Calculated properties

Formula  Space group  System  Method  Remark  Result
Nb1 Ni1  Pm-3m  -  r²SCAN  -  volume 14.3 Å³ per atom
Nb3 Ta5  P4/mmm  -  r²SCAN  -  density of states within about 0.2 eV of the Fermi level 1.344 states/eV per atom
Hf2Pt2S3Se5  P3m1  at 8 GPa  r2SCAN+D3(BJ)  -  lattice constant a 3.594 Å; lattice constant c 20.87 Å; density 8.809 g/cm³; mean distance to the nearest neighbour 2.490 Å; shortest distance from Pt to its first shell of neighbours 2.389 Å; longest distance from Pt to its first shell of neighbours 2.467 Å
As4 B2 Ga1 In1  P1  (001)-plane biaxial strain: +1.5%  SevenNet-0+D3(BJ) (machine-learned potential)  -  volume 18.4 Å³ per atom
Ge3 Pt2 Se5  R-3m  under 6 GPa  r²SCAN  -  lattice constant a 3.796 Å; lattice constant c 44.99 Å; density 8.901 g/cm³; mean distance to the nearest neighbour 2.633 Å; shortest distance from Pt to its first shell of neighbours 2.585 Å; longest distance from Pt to its first shell of neighbours 2.595 Å
TiNb3CN3  P3m1  -0.8% biaxial strain in the (0001) plane  PBEsol  -  density of states within about 0.2 eV of the Fermi level 0.411 states/eV per atom; energy relative to the unstrained cell 1.494 meV/atom; mean in-plane stress, positive in tension -2.853 GPa
Co7 W1  Fm-3m  -  PBEsol  -  magnetic moment 1.02 μB per atom
Nb6AlGa  Pm-3  -  LDA (VWN)  -  density of states within about 0.2 eV of the Fermi level 1.442 states/eV per atom
B2ClBr5  Pm  -  LDA  doubtful: it includes the strain energy of another functional's geometry  formation energy -0.77 eV per atom
Ni1 Pd1 Si4 Ti2  Pm  -  BEEF-vdW  -  volume 13.9 Å³ per atom
Al1 Ca1 Pt2 Sn1  P4/nmm  ε_[110] = -2%, uniaxial  PBEsol  -  theoretical band gap 0.00 eV
AgTePSe  R3m  -  PBEsol+D3(BJ)  doubtful: it includes the strain energy of another functional's geometry  formation energy 0.23 eV per atom